According to r²SCAN+rVV10, Pmmn Cu₃Al (100) on top of R3m indium monoselenide (0001) (remark: this method failed a lab check: work of separation) has a work of separation of 0.52 J/m².